According to DD-RSH-CAM, interstitial H in Ca3Ge2P4 [P21/c] has a transition level above valence band (+1/-1) of 1.23 eV and a transition level below conduction band (+1/-1) of 0.23 eV. According to r2SCAN meta-GGA, a monoclinic Ca2Ir2Si(001) slab [C2/c] (Si termination above Ca and, on the other side, Ca termination above Ir) has a mean surface energy of 1.45 J/m² and a mean tensile surface stress averaged over directions of 1.9 N/m.